Computed values

At the PBEsol+D3 level, a neutral Sn-on-Ge antisite (next to 1 S and 5 Se) in SnGeSSe3 [Pm] (24-atom cell, from the pure elements) (remark: doubtful: it includes the strain energy of another functional's geometry) shows a defect formation energy of -0.67 eV.

At the GGA-PBEsol level, v_Si (q = 0) (site 1 of 4) in ordered Sn0.2Si0.8C [Cm] (30-atom cell, from the pure elements) shows a defect formation energy of 8.12 eV.

According to r²SCAN, a neutral W vacancy in WMoSe4 [P-6m2] (24-atom cell, from the pure elements) (remark: doubtful: it includes the strain energy of another functional's geometry) has a defect formation energy of 4.92 eV.

According to GGA-PBEsol, v_O (q = 0) (next to 5 Mg and 1 Zn) in Zn2Mg5O7 [C2/m] (56-atom cell, from the pure elements) has a defect formation energy of 5.96 eV.

According to revTPSS, Sb_Al (q = 0) (next to 3 As and 1 Sb) in ordered AlAs0.5Sb0.5 [R3m] (28-atom cell, from the pure elements) (remark: doubtful: it includes the strain energy of another functional's geometry) has a defect formation energy of 1.56 eV.

At the WC level, Li_i (q = 0) in TiBaSi3O9 [P-6c2] (28-atom cell, from the pure elements) (remark: doubtful: it includes the strain energy of another functional's geometry) shows a defect formation energy of 0.05 eV.

At the GGA-PBEsol level, O_i (q = 0) in wurtzite MgTe (36-atom cell, Te-rich) shows a defect formation energy of -1.46 eV.

At the GGA-PBE level, Hf_Ti (q = 0) (site 1 of 2) in ordered Hf0.25Ti0.75O2 [Cmmm] (24-atom cell, from the pure elements) (remark: doubtful: it includes the strain energy of another functional's geometry) shows a defect formation energy of -1.15 eV.